First-principles data

According to HSE06, an O vacancy close to the o-Hf$_{0.5}$Zr$_{0.5}$O$_2$(100)/a-SiO$_2$ heterointerface (0.4 Å into the orthorhombic Hf0.5Zr0.5O2 from interface 2, at a site bonded to 1 Hf + 1 Zr) (remark: one site in one model; a metastable level; this method missed its lab check) has a Fermi energy, from the orthorhombic Hf$_{0.5}$Zr$_{0.5}$O$_2$ VBM, at which charge states +2 and +1 are equally stable of 4.66 eV, a transition level below conduction band of orthorhombic Hf0.5Zr0.5O2 (+2/+1) of 0.90 eV, a +2/+1 CTL referenced to the VBM of amorphous SiO$_2$ of 5.11 eV, a (+2/+1) charge transition level below the CBM of amorphous SiO$_2$ of 2.36 eV, a Fermi energy, from the orthorhombic Hf$_{0.5}$Zr$_{0.5}$O$_2$ VBM, at which charge states +1 and 0 are equally stable of 4.52 eV and a transition level below conduction band of orthorhombic Hf0.5Zr0.5O2 (+1/0) of 1.04 eV.